{"compound": "a single Mo adatom on Cu(110) under 3% of biaxial tension", "method": "GGA-PBEsol", "remark": "the same calculation in r2SCAN+rVV10 missed its lab check on metal adatoms; the adatom is metastable, as it's lower once it enters or rearranges the surface", "adsorption energy from the free atom (negative if bound) [eV]": -3.739}